{"compound": "Fe7Ni", "space_group": "Im-3m", "method": "DFT (PBE)", "mean atomic volume [A^3/atom]": 11.6}
{"compound": "ordered In0.75Al0.25N", "space_group": "C2/m, no. 12", "method": "DFT (PBEsol)", "directionally averaged hole effective mass (harmonic mean) [m0]": 0.833}
{"compound": "Ti1 W4", "space_group": "Fmmm, no. 69", "system": "+1.6% biaxial strain in the (001) plane", "method": "EAM (force field)", "strain-induced change in total energy [meV per atom]": 11.94, "mean biaxial stress (tension positive) [GPa]": 7.145}
{"compound": "Se1 Te2 Zn3", "space_group": "Cmc2_1, no. 36", "system": "+4.5% biaxial strain in the (001) plane", "method": "Stillinger-Weber (force field)", "mean atomic volume [A^3/atom]": 27.8}
{"compound": "ordered Hf0.5Zr0.25Ti0.25Si", "space_group": "Pm, no. 6", "method": "PET-MAD-S 1.6 (machine-learned potential)", "remark": "without LO-TO splitting", "top zone-centre optical mode [cm⁻¹]": 418}
{"compound": "chalcopyrite CuAlTe2", "method": "DFT (PBE)", "mean atomic volume [A^3/atom]": 28.1}
{"compound": "Cd1 Pb3 Se1 Te3", "space_group": "Pmmm, no. 47", "system": "-1.2% uniaxial strain along [010]", "method": "DFT (LDA)", "remark": "doubtful", "strain-induced change in total energy [meV per atom]": 1.789}
{"compound": "chalcopyrite BeSnAs2", "system": "+1% uniaxial strain along [110]", "method": "DFT (PBEsol)", "lowest zone-centre optic mode frequency (negative when imaginary) [cm⁻¹]": 75.88}